{"formula": "(101̄1)-oriented Pt₆Fe₇ surface", "sg": "R3̄m", "case": "4.1 Å thick", "xc": "MEAM (force field)", "surface energy γ [J/m^2]": 2.36}
{"formula": "(100)-oriented Pt₃YP surface", "sg": "I4mm", "case": "5.9 Å thick", "xc": "MS1", "remark": "doubtful: it includes the strain energy of another functional's geometry", "surface energy γ [J/m^2]": 1.71}
{"formula": "(112̄0)-oriented Be₂MgP₂ surface", "sg": "P3̄m1", "case": "12.7 Å thick", "xc": "r2SCAN", "surface energy γ [J/m^2]": 0.94}
{"formula": "Ga3AlAs2Sb2", "sg": "Cm", "case": "(010) surface, 10.5 Å film", "xc": "PBEsol", "surface energy γ [J/m^2]": 0.57}
{"formula": "(101̄1)-oriented Ni₂PdCo₂ surface", "sg": "R3̄m", "case": "8.8 Å thick", "xc": "LDA", "remark": "doubtful: it includes the strain energy of another functional's geometry", "surface energy γ [J/m^2]": 2.54}
{"formula": "(100)-oriented AlNi₅Pt₆ surface", "sg": "C2/m", "case": "19.4 Å thick", "xc": "r2SCAN", "remark": "doubtful: it includes the strain energy of another functional's geometry", "surface energy γ [J/m^2]": 1.72}
{"formula": "Ti2Ru5Al3", "sg": "P2/m", "case": "(110) surface, 8.3 Å film", "xc": "HSE06", "remark": "doubtful: it includes the strain energy of another functional's geometry", "surface energy γ [J/m^2]": 2.98}
{"formula": "(112̄0)-oriented Cd₄NaAs₃ surface", "sg": "R3̄m", "case": "4.4 Å thick", "xc": "SOGGA", "remark": "doubtful: it includes the strain energy of another functional's geometry", "surface energy γ [J/m^2]": 0.51}
{"formula": "(110)-oriented ZnIrTaMg surface", "sg": "F4̄3m", "case": "4.4 Å thick", "xc": "LDA", "remark": "doubtful: it includes the strain energy of another functional's geometry", "surface energy γ [J/m^2]": 1.80}
{"formula": "(100)-oriented β-tungsten diphosphide surface", "case": "9.5 Å thick", "xc": "PET-OMAD-S (machine-learned potential)", "surface energy γ [J/m^2]": 2.44}
{"formula": "(110)-oriented D03-type AlV₃ surface", "case": "8.5 Å thick", "xc": "PET-OMAD-S (machine-learned potential)", "surface energy γ [J/m^2]": 2.20}
{"formula": "(101̄0)-oriented AlZn₂AgLa₄ surface", "sg": "R3̄m", "case": "6.1 Å thick", "xc": "PET-MAD-S 1.6 (machine-learned potential)", "surface energy γ [J/m^2]": 0.92}
{"formula": "MgPb2S3", "sg": "Immm", "case": "(001) surface, 12.2 Å film", "xc": "LDA", "remark": "doubtful: it includes the strain energy of another functional's geometry", "surface energy γ [J/m^2]": 0.50}
{"formula": "Co5CuAl6", "sg": "Cmmm", "case": "(010) surface, 18.2 Å film", "xc": "vdW-DF2", "remark": "doubtful: it includes the strain energy of another functional's geometry", "surface energy γ [J/m^2]": 1.33}
{"formula": "(100)-oriented Rb₄OBr₂ surface", "sg": "I4/mmm", "case": "13.5 Å thick", "xc": "SevenNet-0 (machine-learned potential)", "surface energy γ [J/m^2]": 0.13}
{"formula": "(001)-oriented ordered SnAs₀.₈P₀.₂ surface", "sg": "I4/mmm", "case": "14.2 Å thick", "xc": "LDA", "remark": "doubtful: it includes the strain energy of another functional's geometry", "surface energy γ [J/m^2]": 0.49}
{"formula": "(100)-oriented AlZn₃Ca surface", "sg": "I4mm", "case": "8.3 Å thick", "xc": "SOGGA", "remark": "doubtful: it includes the strain energy of another functional's geometry", "surface energy γ [J/m^2]": 1.10}
{"formula": "CuGaAl", "sg": "P4/nmm", "case": "(100) surface, 10.2 Å film", "xc": "BEEF-vdW", "remark": "doubtful: it includes the strain energy of another functional's geometry", "surface energy γ [J/m^2]": 1.01}
{"formula": "(110)-oriented tetragonal magnesium fluoride surface", "case": "9.8 Å thick", "xc": "AM05", "surface energy γ [J/m^2]": 0.69}
{"formula": "(110)-oriented ordered FrBr₀.₄I₀.₆ surface", "sg": "C2/m", "case": "15.2 Å thick", "xc": "PET-MAD-S 1.6+D3(BJ) (machine-learned potential)", "surface energy γ [J/m^2]": 0.21}
{"formula": "(100)-oriented ordered In₀.₅Ga₀.₅P₀.₅Sb₀.₅ surface", "sg": "Pmm2", "case": "6.3 Å thick", "xc": "r2SCAN+rVV10", "surface energy γ [J/m^2]": 0.66}
{"formula": "(100)-oriented In₃Ca₂ surface", "sg": "Fdd2", "case": "8.1 Å thick", "xc": "r2SCAN", "surface energy γ [J/m^2]": 0.71}
{"formula": "(100)-oriented GaCu₂Pt₅ surface", "sg": "Pbam", "case": "8.1 Å thick", "xc": "HSE06", "remark": "doubtful: it includes the strain energy of another functional's geometry", "surface energy γ [J/m^2]": 1.95}
{"formula": "HfZr4C4N", "sg": "I4/mmm", "case": "(001) surface, 11.6 Å film", "xc": "MACE-MPA-0 (machine-learned potential)", "surface energy γ [J/m^2]": 2.21}
{"formula": "(100)-oriented Ga₃Pd surface", "sg": "Cmcm", "case": "6.8 Å thick", "xc": "PBEsol", "surface energy γ [J/m^2]": 0.96}
{"formula": "(110)-oriented Ru₃Ta₂La surface", "sg": "P4/mmm", "case": "6.6 Å thick", "xc": "PBEsol", "surface energy γ [J/m^2]": 2.12}
{"formula": "(001)-oriented Bi₂In₃Ca surface", "sg": "C2/c", "case": "13.2 Å thick", "xc": "WC", "remark": "doubtful: it includes the strain energy of another functional's geometry", "surface energy γ [J/m^2]": 0.55}
{"formula": "Sr2Cu2Zn", "sg": "Immm", "case": "(100) surface, 8.5 Å film", "xc": "LDA", "remark": "doubtful: it includes the strain energy of another functional's geometry", "surface energy γ [J/m^2]": 0.81}
{"formula": "(110)-oriented Ag₅Au₄ surface", "sg": "I4/mmm", "case": "12.2 Å thick", "xc": "r2SCAN", "surface energy γ [J/m^2]": 0.96}
{"formula": "magnesium orthovanadate (Mg₃V₂O₈)", "sg": "R3̄m", "case": "(0001)-oriented surface, 4.6 Å thick", "xc": "HSEsol", "remark": "doubtful: it includes the strain energy of another functional's geometry", "surface energy γ [J/m^2]": 2.14}
{"formula": "Hf3P", "sg": "Cmcm", "case": "(010) surface, 15.4 Å film", "xc": "r2SCAN+SOC", "remark": "doubtful: it includes the strain energy of another functional's geometry", "surface energy γ [J/m^2]": 2.06}
{"formula": "(001)-oriented SrH₄N₂ surface", "sg": "I4₁/amd", "case": "5.5 Å thick", "xc": "PET-MAD-S 1.6 (machine-learned potential)", "surface energy γ [J/m^2]": 0.42}